Simulation summary

Formula  System  Theory  Remark  C_Q(⁶⁷Zn) [MHz]
amorphous Ga-Zn mixed oxide with a molar Ga-to-Zn ratio of 1:5  Zn atom (bonded to 4 O at 1.96 to 2.04 Å), quenched structure 7, no defects  LAK on r2SCAN geometries  such values missed their lab check; a learned potential made the glass  16.7